## W3NbS6Te2 (Imm2)
r²SCAN+D3(BJ) results
formation energy from the elements: -0.83 eV per atom

## HgCdSSe (#156)
r2SCAN results
remark: doubtful: the gap is so narrow that the bands may be inverted
reciprocal of the direction-averaged inverse hole effective mass: 0.089 m₀

## BaTiO3 (#38)
r2SCAN results
CBM effective mass: 0.83 m₀
lab value: BaTiO3 (phase not stated): electron mass 10 m_e (smallest effective mass, slightly oxygen-deficient)

## Rb2KAu3Bi2 (#166), +3% shear strain between [0001] and [11-20]
r2SCAN results
calculated Eg (direct): 1.390 eV

## VNi (I41/amd)
SevenNet-0 (machine-learned potential) results
formation energy from the elements: -0.17 eV per atom

## Sn2H6Cl5SeTa (#36)
r²SCAN+D3(BJ) results
remark: doubtful
CBM effective mass: 3.87 m₀

## C16H22Br6F2P2Sn (#2)
rVV10 results
density: 2.329 g/cm3
average nearest-neighbour interatomic distance: 1.389 Å
a: 7.700 Å
lattice parameter b: 8.756 Å
c-axis length: 10.74 Å
mean distance d_avg of the 2 nearest atoms from the P site: 1.409 Å

## CrFe2Ni9 (#123)
MACE-MPA-0 (machine-learned potential) results
formation energy from the elements: -0.06 eV per atom

## full-Heusler ZrCo2Sn
PBEsol results
near-Fermi-level density of states (DOS, window half-width ≈ 0.2 eV): 0.332 states/eV per atom
average band velocity magnitude at EF: 3.425 10⁵ m/s
highest spin magnetic moment among all atomic sites: 1.084 μ_B

## RhCo2Cu2Al5 (C2/m)
r2SCAN results
formation energy from the elements: -0.41 eV per atom

## Mg2SnSiAs4 (#82), +2% biaxial strain in the (100) plane, other dimensions held
mTASK results
threshold energy for strong absorption (10 per micrometer): 2.675 eV
reflectivity at 589 nm: 25.23 %
refractive index at a wavelength of 589 nm: 3.018
k (589 nm): 0.001
refractive index at a wavelength of 193 nm: 1.996
k (193 nm): 2.092

## Mg3HgAg2 (P4/mmm)
r2SCAN results
near-Fermi-level density of states (DOS, window half-width ≈ 0.2 eV): 0.280 states/eV per atom